{"formula": "Au6P12Si3Sn7", "sg": "#5", "xc": "r²SCAN+rVV10", "largest principal value of the r2SCAN BTE lattice thermal conductivity tensor at 300 K [W m-1 K-1]": 0.38}